According to HISS, FrYTe2 (P6_3/mmc) has a volume of 40 Å³/atom.
At the TPSS level, ordered Ta0.5Nb0.5Zn (P4/mmm) shows a volume of 16 Å³/atom.